Calculated properties

Task: estimate the DFT-r2SCAN result for ZnInGaSe2Te2 [C2].
Answer: hole effective mass m_h* harmonically averaged over directions 0.278 m_e, VRH shear modulus G 20.42 GPa, Hill-averaged Young's modulus 51.42 GPa, ν (Hill average) 0.259 and v_L (polycrystal) 3.419 km s⁻¹